Calculated properties

Ni3Pt4Mo2 in C2/m; GGA-PBEsol; mean atomic volume: 13 Å³/atom
PtIr2 in Cmcm; r²SCAN+rVV10; mean atomic volume: 14 Å³/atom
Ru6Hf2C in Fm-3m; r²SCAN+SOC; mean atomic volume: 14 Å³/atom
ordered Cd0.25Hg0.75Se in P-43m; r²SCAN; mean atomic volume: 30 Å³/atom
Ir2Zr2La in I4/mmm; r²SCAN; mean atomic volume: 23 Å³/atom
LiRaAgAs2 in I-4m2; PET-MAD-S 1.6 (machine-learned potential); mean atomic volume: 24 Å³/atom
VTiHf4N4 in Cm; GGA-PBEsol; mean atomic volume: 13 Å³/atom
Sn3HgCd2Ag6S6Se6 in P1; r²SCAN; mean atomic volume: 26 Å³/atom
Sc3AsSeS in Imm2; HSE; mean atomic volume: 19 Å³/atom
AgCuLa2Ba2O8 in Amm2; GGA-PBEsol (remark: doubtful: it relaxed to a cell whose proportions differ from the given one's by over 8%); mean atomic volume: 14 Å³/atom
Y2TeS in R3m; MACE-MPA-0 (machine-learned potential); mean atomic volume: 25 Å³/atom
Ti3Ag3S8 in R-3m; DFT-LDA; mean atomic volume: 19 Å³/atom
Lu2Na2SO3 in C2; r²SCAN (remark: doubtful: the cell's symmetry or starting geometry may have kept it from a lower structure); mean atomic volume: 15 Å³/atom
Ti4FeCoIn2 in P-1; r²SCAN; mean atomic volume: 17 Å³/atom
CuLa3O6 in P2/m; GGA-PBEsol; mean atomic volume: 14 Å³/atom
InBNP in Cm; r²SCAN+D3(BJ); mean atomic volume: 16 Å³/atom